Crystal  System  Theory  Remark  Result
bare TiN(100) surface  reaction [CH3O]* + Hf(NMe2)4 → NMe2* + [CH3O]Hf(NMe2)3 (Hf(NMe2)4 = tetrakis(dimethylamido)hafnium) at a full inhibitor layer of trimethoxy(propyl)silane (bound by Si(nPr)(OMe)3 → SiC5H13O2* + CH3O*; 1.7 per nm²), 1.78 nm² cell, gas at 10 Pa  transition-state theory on optB88-vdW//r2SCAN+rVV10  not checked against measurements; an unconfirmed saddle; its electronic state is in doubt; other bonds change too; the separated products may be too high; with estimated vibrations  log10 of the net rate per site in s⁻¹, ignoring competing reactions (150 °C) -10.4; log10 of the net rate per site in s⁻¹, ignoring competing reactions (250 °C) -9.8; log10 of the net rate per site in s⁻¹, ignoring competing reactions (350 °C) -9.4
bare Mo(110)  reaction MoCl5 → MoCl4* + Cl* at a full inhibitor layer of acetylacetone (enol) (bound by Hacac → C5H7O2* + ½ H2; 3.3 per nm²), less one molecule per cell,, 1.54 nm² cell, gas at 10 Pa  transition-state theory on r2SCAN+rVV10  not checked against measurements; an unconfirmed saddle; the product can fall back, so it assumes a further step that takes 1 s; with estimated vibrations  log10 of the net rate per site in s⁻¹, ignoring competing reactions (250 °C) -4.7; log10 of the net rate per site in s⁻¹, ignoring competing reactions (400 °C) -3.7; log10 of the net rate per site in s⁻¹, ignoring competing reactions (550 °C) -3.0
bare W(110) surface  reaction [C4H10N]* + HfCp(NMe2)3 → NMe2* + [C4H10N]Hf(C5H5)(NMe2)2 (HfCp(NMe2)3 = (cyclopentadienyl)tris(dimethylamido)hafnium) at a full inhibitor layer of butylamine (bound by BuNH2 → C4H10N* + ½ H2; 6.1 per nm²), less one molecule per cell,, 1.48 nm² cell, gas at 10 Pa  transition-state theory on rev-vdW-DF2//r2SCAN+rVV10  not checked against measurements; from a constrained structure, not a true saddle; the final products' energy is unknown; with estimated vibrations  log10 of the net rate per site in s⁻¹, ignoring competing reactions (150 °C) -97.3; log10 of the net rate per site in s⁻¹, ignoring competing reactions (250 °C) -80.1; log10 of the net rate per site in s⁻¹, ignoring competing reactions (350 °C) -68.4
SiOCH model surface of methylated a-SiO2 (2.8 Si-CH3/nm², 1.4 OH/nm²)  reaction C2H3O2* + NH3 → AcOH + NH2* at a full inhibitor layer of acetic acid (bound by AcOH + OH* → C2H3O2* + H2O; 0.7 per nm²), 1.45 nm² cell, gas at 10 Pa  transition-state theory on optB88-vdW//r2SCAN+rVV10  r2SCAN+rVV10 missed its lab check on layers' densities and losses; one patch of a glass that a learned potential made; the slab may have a lower form  log10 of the net rate per site in s⁻¹, ignoring competing reactions (150 °C) -3.0; log10 of the net rate per site in s⁻¹, ignoring competing reactions (250 °C) -2.4; log10 of the net rate per site in s⁻¹, ignoring competing reactions (350 °C) -1.9; log10 of the net rate per site in s⁻¹, ignoring competing reactions (450 °C) -1.6
bare Ru(0001) surface  reaction [C6H13S]* + Ru(tmm)(CO)3 → [C6H13S]Ru(tmm)(CO)2* + CO (Ru(tmm)(CO)3 = tricarbonyl(trimethylenemethane)ruthenium) at a full inhibitor layer of hexanethiol (bound by HexSH → C6H13S* + ½ H2; 5.7 per nm²), less one molecule per cell,, 1.57 nm² cell, gas at 10 Pa  transition-state theory on optB88-vdW//r2SCAN+rVV10  not checked against measurements; from a constrained structure, not a true saddle; the final products' energy is unknown; with estimated vibrations  log10 of the net rate per site in s⁻¹, ignoring competing reactions (150 °C) -25.7; log10 of the net rate per site in s⁻¹, ignoring competing reactions (250 °C) -21.0; log10 of the net rate per site in s⁻¹, ignoring competing reactions (350 °C) -17.8
GaN(0001) with 3/4 ML OH and 1/4 ML H2O on the top-layer Ga atoms  reaction SiMe3(NMe2) → SiC5H15N(H)* (in which the surface's O-H bond parts, with what it took from the surface in brackets; SiMe3(NMe2) = (dimethylamino)trimethylsilane), 1.05 nm² cell, gas at 10 Pa  transition-state theory on rev-vdW-DF2//r2SCAN+rVV10  this method missed its lab check on sticking probabilities; no saddle was found; the polar slab has an unscreened field; the product can fall back, so it assumes a further step that takes 1 s; the slab has a lower form  log10 of the net rate per site in s⁻¹, ignoring competing reactions (150 °C) -6.7; log10 of the net rate per site in s⁻¹, ignoring competing reactions (250 °C) -8.2; log10 of the net rate per site in s⁻¹, ignoring competing reactions (350 °C) -9.2; log10 of the net rate per site in s⁻¹, ignoring competing reactions (450 °C) -9.8
amorphous Si3N4 with 4.3 NH2 and 4.3 NH per nm²  reaction N-H* + Ru(tmm)(CO)3 → N-Ru(CO)3(tmm·H)* (Ru(tmm)(CO)3 = tricarbonyl(trimethylenemethane)ruthenium) at a full inhibitor layer of CF3COOH (bound by CF3COOH + NH2* → C2O2F3* + NH3; 3.4 per nm²), less one molecule per cell,, 1.16 nm² cell, gas at 10 Pa  transition-state theory on ωB97M-V//r2SCAN+rVV10  not checked against measurements; from a constrained structure, not a true saddle; its edge-sharing tetrahedra may be unusually reactive; one patch of a glass that a learned potential made; the product can fall back, so it assumes a further step that takes 1 s; the slab has a lower form; the true top may be higher; with estimated vibrations  log10 of the net rate per site in s⁻¹, ignoring competing reactions (150 °C) -11.9; log10 of the net rate per site in s⁻¹, ignoring competing reactions (250 °C) -12.2; log10 of the net rate per site in s⁻¹, ignoring competing reactions (350 °C) -12.4
amorphous HfO2 with 6.7 OH/nm²  reaction O-H* + AsH3 → O-AsH2* + H2, 1.19 nm² cell, gas at 10 Pa  transition-state theory on optB88-vdW//r2SCAN+rVV10  r2SCAN+rVV10 missed its lab check on sticking probabilities; a lower path may exist; one patch of a glass that a learned potential made; with estimated vibrations  log10 of the net rate per site in s⁻¹, ignoring competing reactions (150 °C) -19.8; log10 of the net rate per site in s⁻¹, ignoring competing reactions (250 °C) -15.8; log10 of the net rate per site in s⁻¹, ignoring competing reactions (350 °C) -13.1; log10 of the net rate per site in s⁻¹, ignoring competing reactions (450 °C) -11.1
amorphous InGaZnO4 with 6.9 OH/nm²  reaction MoO2Cl2 → MoO2Cl* + Cl* at a full inhibitor layer of butanethiol (bound by BuSH + OH* → C4H9S* + H2O; 5.2 per nm²), 1.16 nm² cell, gas at 10 Pa  transition-state theory on HSE06-D3(BJ)//r2SCAN+rVV10  not checked against measurements; an unconfirmed saddle; one patch of a glass that a learned potential made; the product can fall back, so it assumes a further step that takes 1 s; the slab has a lower form; with estimated vibrations  log10 of the net rate per site in s⁻¹, ignoring competing reactions (250 °C) -13.0; log10 of the net rate per site in s⁻¹, ignoring competing reactions (400 °C) -13.1; log10 of the net rate per site in s⁻¹, ignoring competing reactions (550 °C) -13.0
amorphous Al2O3 with 7.2 OH/nm²  reaction MoF6 → MoF5* + F* at a full inhibitor layer of bis(dimethylamino)dimethylsilane (bound by SiMe2(NMe2)2 + H* → SiC4H12N* + C2H7N; 1.8 per nm²), 1.11 nm² cell, gas at 10 Pa  transition-state theory on rev-vdW-DF2//r2SCAN+rVV10  not checked against measurements; from a constrained structure, not a true saddle; in the adsorbed product the ligand only bridges to the surface; one patch of a glass that a learned potential made; other bonds change too; the slab has a lower form; the top may be a constrained point on the way into the layer; with estimated vibrations  log10 of the net rate per site in s⁻¹, ignoring competing reactions (250 °C) 1.1; log10 of the net rate per site in s⁻¹, ignoring competing reactions (400 °C) 0.5; log10 of the net rate per site in s⁻¹, ignoring competing reactions (550 °C) -1.7
bare Cu(111) surface  reaction RuO4 → RuO3* + O* at a full inhibitor layer of hexafluoroacetylacetone (enol) (bound by Hhfac → C5HO2F6* + ½ H2; 2.7 per nm²), 1.48 nm² cell, gas at 10 Pa  transition-state theory on r2SCAN+rVV10  not checked against measurements; an unconfirmed saddle; the inhibitors move aside, over an unknown barrier; the product can fall back, so it assumes a further step that takes 1 s; with estimated vibrations  log10 of the net rate per site in s⁻¹, ignoring competing reactions (150 °C) -9.0; log10 of the net rate per site in s⁻¹, ignoring competing reactions (250 °C) -7.1; log10 of the net rate per site in s⁻¹, ignoring competing reactions (350 °C) -5.8
hydroxylated monoclinic ZrO2(-111), with 4.5 bridging OH per nm²  reaction O-H* + Ru(EtCp)2 → O-Ru(EtCp)* + EtCpH (Ru(EtCp)2 = bis(ethylcyclopentadienyl)ruthenium) at a full inhibitor layer of (dimethylamino)trimethylsilane (bound by SiMe3(NMe2) + H* → SiC3H9* + C2H7N; 3.0 per nm²), less one molecule per cell,, 1.33 nm² cell, gas at 10 Pa  transition-state theory on optB88-vdW//r2SCAN+rVV10  not checked against measurements; with estimated vibrations  log10 of the net rate per site in s⁻¹, ignoring competing reactions (150 °C) -23.5; log10 of the net rate per site in s⁻¹, ignoring competing reactions (250 °C) -19.3; log10 of the net rate per site in s⁻¹, ignoring competing reactions (350 °C) -16.5
H-passivated Si(100)-2×1 with each dimer atom bonded to one H  reaction Si-H* + HfCp(NMe2)3 → Si-Hf(C5H5)(NMe2)2* + HNMe2 (HfCp(NMe2)3 = (cyclopentadienyl)tris(dimethylamido)hafnium), 1.18 nm² cell, gas at 10 Pa  transition-state theory on r2SCAN+rVV10  this method missed its lab check on sticking probabilities  log10 of the net rate per site in s⁻¹, ignoring competing reactions (150 °C) -2.2; log10 of the net rate per site in s⁻¹, ignoring competing reactions (250 °C) -2.2; log10 of the net rate per site in s⁻¹, ignoring competing reactions (350 °C) -2.2; log10 of the net rate per site in s⁻¹, ignoring competing reactions (450 °C) -2.2
amorphous Ta2O5 with 4.7 OH/nm²  reaction O-H* + Ru(EtCp)2 → O-Ru(EtCp)* + EtCpH (Ru(EtCp)2 = bis(ethylcyclopentadienyl)ruthenium) at a full inhibitor layer of acetylacetone (enol) (bound by Hacac + OH* → C5H7O2* + H2O; 3.1 per nm²), less one molecule per cell,, 1.27 nm² cell, gas at 10 Pa  transition-state theory on HSE06-D3(BJ)//r2SCAN+rVV10  not checked against measurements; a lower path may exist; one patch of a glass that a learned potential made; the slab has a lower form; with estimated vibrations  log10 of the net rate per site in s⁻¹, ignoring competing reactions (150 °C) -19.7; log10 of the net rate per site in s⁻¹, ignoring competing reactions (250 °C) -16.4; log10 of the net rate per site in s⁻¹, ignoring competing reactions (350 °C) -14.1
Ge(100)-p(2×2) (bare surface, buckled dimers)  reaction GeCl4 → GeCl3* + Cl*, 1.28 nm² cell, gas at 10 Pa  transition-state theory on HSE06-D3(BJ)//r2SCAN+rVV10  r2SCAN+rVV10 missed its lab check on sticking probabilities; a lower path may exist  log10 of the net rate per site in s⁻¹, ignoring competing reactions (150 °C) 3.9; log10 of the net rate per site in s⁻¹, ignoring competing reactions (250 °C) 3.4; log10 of the net rate per site in s⁻¹, ignoring competing reactions (350 °C) 3.0; log10 of the net rate per site in s⁻¹, ignoring competing reactions (450 °C) 2.7
amorphous TiO2 with 4.1 OH/nm²  reaction O-H* + Ti(NMe2)4 → O-Ti(NMe2)3* + HNMe2 (Ti(NMe2)4 = tetrakis(dimethylamido)titanium) at a full inhibitor layer of butanethiol (bound by BuSH + OH* → C4H9S* + H2O; 2.7 per nm²), less one molecule per cell,, 1.46 nm² cell, gas at 10 Pa  transition-state theory on HSE06-D3(BJ)//r2SCAN+rVV10  not checked against measurements; one patch of a glass that a learned potential made; with estimated vibrations  log10 of the net rate per site in s⁻¹, ignoring competing reactions (150 °C) 4.2; log10 of the net rate per site in s⁻¹, ignoring competing reactions (250 °C) 4.2; log10 of the net rate per site in s⁻¹, ignoring competing reactions (350 °C) 4.1